r²SCAN + SOC gives holes in breyite (CaO3Si) in P-1, triclinic a Seebeck coefficient at 600 K and a carrier concentration of 1e+18 cm⁻³ of 748 μV K⁻¹, a Seebeck coefficient at 600 K and a carrier concentration of 1e+19 cm⁻³ of 550 μV K⁻¹, a Seebeck coefficient at 600 K and a carrier concentration of 1e+20 cm⁻³ of 350 μV K⁻¹ and a Seebeck coefficient at 600 K and a carrier concentration of 1e+21 cm⁻³ of 145 μV K⁻¹.